DFT results

With r²SCAN+U, we obtain for YBiFe₆(BO₃)₈ (space group No. 3) a spacing between the uppermost valence band and the next one of like spin of 0.03 eV.